When B4N3P (space group P-6m2, no. 187) is calculated with GFN1-xTB (tight binding) (remark: doubtful: it relaxed to a cell whose proportions differ from the given one's by over 8%; without LO-TO splitting), the top optical phonon is 1803 cm-1.
We ran PBEsol on In2AlGaO6 (space group R3) (+1.5% shear strain between [1-100] and [0001]) (remark: doubtful) and found that its hole mass (harmonic mean over directions) is 1.656 m_e.